We ran PET-OMAD-S (machine-learned potential) on Pb3Zn2S2Te3 (No. 8) and found that its frequency of the lowest Γ-point optical mode (negative values denote imaginary frequencies) is 21.41 cm-1.

We ran PET-OMat-S (machine-learned potential) on Ru3NiAl6 (No. 38) and found that its frequency of the lowest Γ-point optical mode (negative values denote imaginary frequencies) is 122.1 cm-1.